## orthorhombic ordered W0.5Mo0.5 (001) surface [Pmmm], 6.7 Å thick
DFT-PBE results
work function: 4.74 eV